First-principles data

formula	system	theory	remark	base-10 logarithm of an upper limit to the limiting high-pressure rate constant k∞ in cm³ molecule⁻¹ s⁻¹ at 100 °C	base-10 logarithm of an upper limit to the limiting high-pressure rate constant k∞ in cm³ molecule⁻¹ s⁻¹ at 200 °C	base-10 logarithm of an upper limit to the limiting high-pressure rate constant k∞ in cm³ molecule⁻¹ s⁻¹ at 300 °C	base-10 logarithm of an upper limit to the limiting high-pressure rate constant k∞ in cm³ molecule⁻¹ s⁻¹ at 400 °C
gas-phase protolysis Ni(tmeda)Cl2 + (CH3)2NNH2 → Ni(CH3N(CH3)NH)(tmeda)Cl + HCl	tmeda: tetramethylethylenediamine	collision-limit rate theory on r²SCAN-D4//ωB97X-D3(BJ)	the same calculation in ωB97M-V missed its lab check on rates; no saddle was found, and the real rate may be far lower; a ground state's spin is unsure	-27.8	-24.3	-22.0	-20.3
gas-phase ligand-exchange reaction Ta(CH₃)₂I₃ + Al(CH₃)₃ → Ta(CH₃)₃I₂ + Al(CH₃)₂I	-	collision-limit rate theory on PBE0-D3(BJ)//ωB97X-D3(BJ)	not checked against measurements; no saddle was found, and the real rate may be far lower; one step's saddle wasn't found in DFT	-9.6	-9.5	-9.5	-9.4
gas-phase ligand-exchange reaction WH₂Br₃ + BH₃ → WH₃Br₂ + BH₂Br	-	collision-limit rate theory on PW6B95-D3(BJ)//ωB97X-D3(BJ)	not checked against measurements; no saddle was found, and the real rate may be far lower; strong spin-orbit coupling is left out	-13.1	-12.1	-11.5	-11.0
gas-phase ligand exchange Ir(cod)Cp + AlCl3 → Ir(cod)Cl + AlCpCl2	cod: 1,5-cyclooctadiene	collision-limit rate theory on r²SCAN-D4//ωB97X-D3(BJ)	not checked against measurements; no saddle was found, and the real rate may be far lower; one step's saddle wasn't found in DFT	-27.4	-23.2	-20.5	-18.6
the gas-phase abstraction SiH3N(CH3)2 + Br → SiH3N(CH2)(CH3) + HBr	-	collision-limit rate theory on r²SCAN-D4//ωB97X-D3(BJ)	no saddle was found, and the real rate may be far lower	-9.5	-9.4	-9.4	-9.3
the gas-phase protolysis ZrH2Cl2 + H2 → ZrH3Cl + HCl	-	collision-limit rate theory on ωB97M-V//ωB97X-D3(BJ)	this method missed its lab check on rates; no saddle was found, and the real rate may be far lower	-36.9	-30.8	-26.9	-24.1
protolytic elimination of HF from Al(OH)₂F + H₂O to form Al(OH)₃ in the gas phase	-	collision-limit rate theory on PBE0-D3(BJ)//ωB97X-D3(BJ)	the same calculation in ωB97M-V missed its lab check on rates; no saddle was found, and the real rate may be far lower	-16.3	-15.0	-14.0	-13.4